Computed values

Formula, Symmetry, Case, Theory, Remark, Surface energy γ [J m-2]
tetragonal AlCo₂Ta₂Sb, I4̄2d, "(110) face, 8.2 Å film", HSE06 hybrid DFT, doubtful: it includes the strain energy of another functional's geometry, 2.6